Within r2SCAN+rVV10//rev-vdW-DF2, the reaction CH3I* → CH3* + I* on Si-terminated TiSi(210) (axes b < c < a) (remark: the same calculation in rev-vdW-DF2 missed its lab check) is found to have an E$_{TS}$ − E$_{IS}$, with the adsorbed reactant as initial state of 0.83 eV and a transition-state level on the energy profile, with the gas-phase reactant as zero of -0.13 eV.
Within r2SCAN + Boltzmann transport, a single O adatom per surface supercell on Al-terminated θ-phase CuAl$_2$(100) ((Al) subsurface layer 1.09 Å below the top layer as cut, in-plane cell area 115 Å²) (remark: this method missed its lab check on pure metals; the bare face reconstructs in this cell; includes a change of the whole surface's reconstruction) is found to have a 1 − p, with p the Fuchs specularity parameter (0 for specular reflection) of 0.637, a surface-scattering contribution to the resistivity–thickness product per surface, thick-film limit, averaged over current directions of 9.29 μΩ cm nm, a Δρ·d per surface, thick-film limit, I ∥ [001] of 7.79 μΩ cm nm, a Δρ·d per surface, thick-film limit, I ∥ [010] of 10.78 μΩ cm nm, a diffuse surface scattering cross section per defect of 19.4 Å² and an added resistivity × thickness versus the clean surface, scaled to one defect per nm² of 2.83 μΩ cm nm.